crystal; symmetry; method; heat of formation [eV atom⁻¹]
orthorhombic NpO3F; Immm; r²SCAN+rVV10; -2.73
tetragonal Rb3CaH5; P4/mmm; r2SCAN; -0.39